Simulation summary

Q: What does HSE06-D3(BJ)//r2SCAN+rVV10 give for bis(ethylcyclopentadienyl)ruthenium adsorbed on a full inhibitor layer of butyl(dimethylamino)dimethylsilane (bound by SiMe2(nBu)(NMe2) + H* → SiC6H15* + C2H7N; 2.1 per nm²) on amorphous SiO2 with 4.1 OH per nm² (1.45 nm² cell) (remark: not checked against measurements; one patch of a glass that a learned potential made; the slab has a lower form)?
A: The ΔE_ads for the molecularly adsorbed state (negative = stable) is -0.78 eV.

Q: What does rev-vdW-DF2//r2SCAN+rVV10 give for RuO4 adsorbed on a full inhibitor layer of ethanethiol (bound by EtSH → C2H5S* + ½ H2; 6.3 per nm²), less one molecule per cell, on clean ruthenium (0001) surface (surface cell area 1.57 nm²) (remark: not checked against measurements; its electronic state is in doubt; the inhibitors move aside, over an unknown barrier)?
A: The ΔE_ads for the molecularly adsorbed state (negative = stable) is -2.76 eV.

Task: estimate the optB88-vdW//r2SCAN+rVV10 result for Mo(CO)6 adsorbed on a full inhibitor layer of pyridine (bound by pyridine → C5H4N* + ½ H2; 4.7 per nm²), less one molecule per cell, on clean tungsten (110) surface (surface cell area 1.48 nm²) (remark: not checked against measurements).
Answer: ΔE_ads for the molecularly adsorbed state (negative = stable) -0.81 eV

Task: estimate the HSE06-D3(BJ)//r2SCAN+rVV10 result for bis(ethylcyclopentadienyl)ruthenium adsorbed on a full inhibitor layer of CF3COOH (bound by CF3COOH + NH2* → C2O2F3* + NH3; 3.4 per nm²), less one molecule per cell, on NH₂/NH-terminated amorphous Si₃N₄ (4.3 NH₂/nm², 4.3 NH/nm²) (surface cell area 1.16 nm²) (remark: not checked against measurements; one patch of a glass that a learned potential made; the slab has a lower form).
Answer: ΔE_ads for the molecularly adsorbed state (negative = stable) -0.81 eV

Q: What does r2SCAN+rVV10 give for (cyclopentadienyl)tris(dimethylamido)hafnium adsorbed on a full inhibitor layer of 2,2,6,6-tetramethyl-3,5-heptanedione (enol) (bound by Hthd → C11H19O2* + ½ H2; 1.3 per nm²), less one molecule per cell, on bare Cu(111) (1.48 nm² cell) (remark: not checked against measurements)?
A: The ΔE_ads for the molecularly adsorbed state (negative = stable) is -1.43 eV.

Task: estimate the optB88-vdW//r2SCAN+rVV10 result for (cyclopentadienyl)tris(dimethylamido)hafnium adsorbed on a full inhibitor layer of acetic acid (bound by AcOH + OH* → C2H3O2* + H2O; 6.7 per nm²) on amorphous HfO₂ with 6.7 OH/nm² (surface cell area 1.19 nm²) (remark: not checked against measurements; one patch of a glass that a learned potential made).
Answer: ΔE_ads for the molecularly adsorbed state (negative = stable) -1.17 eV

Task: estimate the optB88-vdW//r2SCAN+rVV10 result for RuO4 adsorbed on unpassivated a-Al₂O₃ slab without adsorbates (surface cell area 1.11 nm²) (remark: not checked against measurements; one patch of a glass that a learned potential made).
Answer: ΔE_ads for the molecularly adsorbed state (negative = stable) -1.45 eV